Simulation summary

Compound, Functional, Remark, Result
R-3m LiPb(10-11) on P2/c GdTaO4(11-1), r²SCAN+rVV10, -, minimum interfacial distance 1.81 Å; interface dipole -0.481 eV
antifluorite Na₂Te (111) on hexagonal MoSe₂ (0001), r²SCAN+rVV10, -, ideal work of separation (W_sep) 0.281 J/m²; minimum interfacial distance 2.96 Å; interface dipole -0.495 eV
CsCl-type PrMg (110) on cubic La₂O₃ (110), r²SCAN+rVV10, -, minimum interfacial distance 2.32 Å; interface dipole 2.44 eV
MoSe₂/In2Se3-up heterobilayer, r²SCAN+rVV10 with HSE06 band edges, this method failed a lab check: barrier for holes, VBM of In₂Se₃-up relative to MoSe₂ -1.12 eV
amorphous ZrO₂ with a Hf₃Ga metal gate, r²SCAN, a learned potential made the glass; this method failed a lab check: effective work function on HfO₂, gate electrode EWF 3.69 eV
F-43m CdTe(110) on Pm-3m Na3OCl(100), r²SCAN+rVV10 with HSE06 band edges, -, VBM of CdTe relative to Na₃OCl 1.26 eV; CBM of CdTe relative to Na₃OCl -1.11 eV
Pm-3m MgAg(100) on Pmn21 Cu2HgSiS4(110), r²SCAN+rVV10 with HSE06 band edges, this method failed a lab check: a barrier's change between two metals on one substrate, Schottky barrier Φ_n 0.115 eV; Schottky barrier Φ_p 1.53 eV
tetragonal ZnGeP₂ (100)/tetragonal Sr₂TiO₄ (001) junction, r²SCAN+rVV10 with HSE06 band edges, -, VBM of ZnGeP₂ relative to Sr₂TiO₄ 2.51 eV; CBM of ZnGeP₂ relative to Sr₂TiO₄ 0.842 eV
cubic Si (110) on chalcopyrite AgInTe₂ (110), r²SCAN+rVV10, -, ideal work of separation (W_sep) 1.35 J/m²; minimum interfacial distance 2.47 Å; interface dipole 0.395 eV
cubic Ir (110) on tetragonal CuGaSe₂ (110), r²SCAN+rVV10, -, minimum interfacial distance 2.37 Å; interface dipole 0.233 eV
"I4/mmm WSi2(101) on Pm-3m LaAlO3(110), fit 2", r²SCAN+rVV10 with HSE06 band edges, this method failed a lab check: a barrier's change between two metals on one substrate, Schottky barrier Φ_n 0.563 eV; Schottky barrier Φ_p 4.31 eV
hexagonal Zr (0001) on bixbyite Lu₂O₃ (110), r²SCAN+rVV10, this method failed a lab check: work of separation, ideal work of separation (W_sep) 1.78 J/m²
monoclinic CuAl (112̄) on cubic NdSe (100), r²SCAN+rVV10, -, ideal work of separation (W_sep) 1.55 J/m²; minimum interfacial distance 2.49 Å; work function of CuAl minus that of NdSe 1.79 eV
tetragonal KAgO (110) on TiO₂ (101) [I4₁/amd], r²SCAN+rVV10, -, ideal work of separation (W_sep) 1.02 J/m²; minimum interfacial distance 2.05 Å; interface dipole -4.16 eV
tetragonal In₂S₃ (001)/tetragonal BaSrTi₂O₆ (110) [perovskite (100)] junction, r²SCAN+rVV10 with HSE06 band edges, -, VBM of In₂S₃ relative to BaSrTi₂O₆ 1.24 eV; CBM of In₂S₃ relative to BaSrTi₂O₆ -0.132 eV
Hf3Ge2 on Ge(111), r²SCAN with HSE06 band edges, -, Schottky barrier Φ_n 0.401 eV; Schottky barrier Φ_p 0.252 eV
amorphous Al0.5La0.5O1.29N0.14 on GaN, r²SCAN, a learned potential made the glass, volumetric mass density of the gate dielectric 4.87 g/cc; electronic dielectric constant of the gate insulator 3.64
α-Ti₃AlC₂ (0001) on orthorhombic CuTe (001), r²SCAN+rVV10, -, ideal work of separation (W_sep) 2.34 J/m²; minimum interfacial distance 2.73 Å; work function of Ti₃AlC₂ minus that of CuTe 0.0128 eV
"trigonal SrZn₂As₂ (0001)/trigonal CaCd₂As₂ (0001) junction, coincidence cell 3", r²SCAN+rVV10 with HSE06 band edges, -, VBM of SrZn₂As₂ relative to CaCd₂As₂ 0.0592 eV; CBM of SrZn₂As₂ relative to CaCd₂As₂ 0.242 eV
Fm-3m RaF2(111) on Fd-3m Ge(111), r²SCAN+rVV10, -, ideal work of separation (W_sep) 0.543 J/m²; minimum interfacial distance 1.89 Å; interface dipole -1.42 eV
Pm-3m LaSn3(100) on I4/mmm Ba4As2O(001), r²SCAN+rVV10, this method failed a lab check: work of separation, ideal work of separation (W_sep) 0.777 J/m²
β-Al0.25In0.25Ga1.5O3/β-Al0.5Ga1.5O3 on β-Al0.25In0.25Ga1.5O3(−201), a dielectric-dependent hybrid with spin–orbit coupling, this method failed a lab check: barrier for holes, VBM of β-Al₀.₂₅In₀.₂₅Ga₁.₅O₃ relative to β-Al₀.₅Ga₁.₅O₃ 0.0536 eV
cubic LaSe (100) on cubic LaS (100), r²SCAN+rVV10, -, ideal work of separation (W_sep) 1.58 J/m²; minimum interfacial distance 2.92 Å; work function of LaSe minus that of LaS 0.384 eV
R-3m NaTmS2(10-14) on P-4m2 AlInP2(100) [zincblende (110)], r²SCAN+rVV10, -, ideal work of separation (W_sep) 0.700 J/m²; minimum interfacial distance 2.38 Å; interface dipole -1.52 eV
"tetragonal NbRu (101) on half-Heusler YNiSb (110), coincidence cell 2", r²SCAN+rVV10, this method failed a lab check: work of separation, ideal work of separation (W_sep) 2.77 J/m²
rhombohedral MoB₂ (101̄4) on body-centered cubic W (111), r²SCAN+rVV10, -, ideal work of separation (W_sep) 4.31 J/m²; minimum interfacial distance 2.06 Å; work function of MoB₂ minus that of W 0.618 eV
sillenite-type Bi₁₂SiO₂₀ (110) on tetragonal Ag₄SiO₄ (111), r²SCAN+rVV10, -, ideal work of separation (W_sep) 0.805 J/m²; minimum interfacial distance 2.35 Å; interface dipole -0.898 eV
hexagonal YGa₂ (101̄1) on monoclinic Ta₂Se₃ (101̄), r²SCAN+rVV10, -, ideal work of separation (W_sep) 0.878 J/m²; minimum interfacial distance 2.53 Å; work function of YGa₂ minus that of Ta₂Se₃ -0.443 eV
cubic CoSi (100) on matlockite-type BaHBr (001), r²SCAN+rVV10, this method failed a lab check: work of separation, ideal work of separation (W_sep) 0.706 J/m²
body-centered cubic Li (100) on P-Ti₃AlC (100), r²SCAN+rVV10, -, ideal work of separation (W_sep) 1.72 J/m²; minimum interfacial distance 1.98 Å; work function of Li minus that of Ti₃AlC -1.37 eV
Si (110) contacted by HfN, r²SCAN with HSE06 band edges, this method failed a lab check: a barrier's change between two contacts on one III–V crystal; this method failed a lab check: a barrier's change between two nitrides or other such compounds on Si or Ge, Schottky barrier Φ_n 0.355 eV; Schottky barrier Φ_p 0.764 eV
cubic ZnS (110) on rhombohedral LiRhO₂ (0001), r²SCAN+rVV10, -, ideal work of separation (W_sep) 0.484 J/m²; minimum interfacial distance 2.40 Å; interface dipole 0.936 eV